Computed values

- gaseous Ti(OH)4, name: tetrahydroxotitanium: ωB97X-D3(BJ) Ti partial atomic charge (Hirshfeld) 0.69 e, Hirshfeld group charge of each hydroxido ligand -0.17 e
- gaseous TiO(OH)2, name: dihydroxooxotitanium: ωB97X-D3(BJ) Ti partial atomic charge (Hirshfeld) 0.83 e, Hirshfeld charge of the lone O atom attached to the central Ti atom -0.42 e, Hirshfeld group charge of each hydroxido ligand -0.20 e
- gaseous Ti(NMe2)(OH)2, name: (dimethylamido)dihydroxotitanium: ωB97X-D3(BJ) Ti partial atomic charge (Hirshfeld) 0.54 e, NMe₂ fragment Hirshfeld charge -0.11 e, Hirshfeld group charge of each hydroxido ligand -0.22 e, spin population (Hirshfeld) of the titanium atom 0.99, Hirshfeld spin population on the dimethylamido ligand -0.01, Hirshfeld spin population on each OH ligand 0.01
- gaseous Ti(O)H2, name: dihydridooxotitanium: ωB97X-D3(BJ) Ti partial atomic charge (Hirshfeld) 0.71 e, O partial atomic charge (Hirshfeld) -0.38 e, Hirshfeld charge per H atom -0.17 e
- gaseous Ti(OtBu)3⁻, singlet, anion of: tris(tert-butoxo)titanium: ωB97X-D3(BJ) Ti partial atomic charge (Hirshfeld) 0.15 e, least positive Hirshfeld charge on one tert-butoxo ligand -0.39 e, most positive Hirshfeld charge on one tert-butoxo ligand -0.37 e
- gaseous TiF4(NHMe2)⁺, doublet, in loosely held pieces, cation of: (dimethylamine)tetrafluorotitanium: ωB97X-D3(BJ) Ti partial atomic charge (Hirshfeld) 0.88 e, least positive Hirshfeld charge at a single F center -0.22 e, most positive F net atomic charge by Hirshfeld partitioning -0.18 e, spin population (Hirshfeld) of the titanium atom 0.00, Hirshfeld spin density on each fluorine atom 0.00
- gaseous Ti(NH2)4⁻, doublet, anion of: tetraamidotitanium: ωB97X-D3(BJ) Ti partial atomic charge (Hirshfeld) 0.33 e, q_Hirshfeld per amido ligand -0.33 e, spin population (Hirshfeld) of the titanium atom 0.89, Hirshfeld spin population per amido ligand 0.03
- gaseous TiF2(NH3)⁺, doublet, cation of: amminedifluorotitanium: ωB97X-D3(BJ) Ti partial atomic charge (Hirshfeld) 0.99 e, Hirshfeld charge per F atom -0.20 e, stockholder (Hirshfeld) charge on the ammine group 0.42 e, spin population (Hirshfeld) of the titanium atom 0.97, Hirshfeld spin density on each fluorine atom 0.00, Hirshfeld spin population of the ammine ligand 0.03
- gaseous TiCl(NH2)2⁻, triplet, anion of: diamidochlorotitanium: ωB97X-D3(BJ) (remark: a ground state's spin is unsure) Ti partial atomic charge (Hirshfeld) 0.12 e, Cl partial atomic charge (Hirshfeld) -0.44 e, minimum Hirshfeld fragment charge q(NH₂) of one amido ligand -0.35 e, highest sum of Hirshfeld atomic charges within one amido ligand -0.33 e, spin population (Hirshfeld) of the titanium atom 1.86, spin population (Hirshfeld) of the chlorine atom 0.05
- gaseous TiF4(PMe3)⁻, doublet, anion of: tetrafluoro(trimethylphosphine)titanium: ωB97X-D3(BJ) Ti partial atomic charge (Hirshfeld) 0.35 e, least positive Hirshfeld charge at a single F center -0.39 e, most positive F net atomic charge by Hirshfeld partitioning -0.35 e, Hirshfeld charge on the trimethylphosphine ligand 0.10 e, spin population (Hirshfeld) of the titanium atom 0.89, lowest Hirshfeld spin population on a single F atom 0.01
- gaseous TiF3Cl⁺, doublet, cation of: chlorotrifluorotitanium: ωB97X-D3(BJ) Ti partial atomic charge (Hirshfeld) 0.94 e, Hirshfeld charge per F atom -0.12 e, Cl partial atomic charge (Hirshfeld) 0.43 e, spin population (Hirshfeld) of the titanium atom 0.02, Hirshfeld spin density on each fluorine atom 0.00, spin population (Hirshfeld) of the chlorine atom 0.96
- gaseous TiCl3(NHMe)⁺, doublet, cation of: trichloro(methylamido)titanium: ωB97X-D3(BJ) (remark: the ion is at best metastable) Ti partial atomic charge (Hirshfeld) 0.55 e, Hirshfeld charge per Cl atom -0.01 e, Hirshfeld charge on the methylamido ligand 0.47 e, spin population (Hirshfeld) of the titanium atom 0.01, Hirshfeld spin density on each chlorine atom 0.00, Hirshfeld spin population on the methylamido ligand 0.93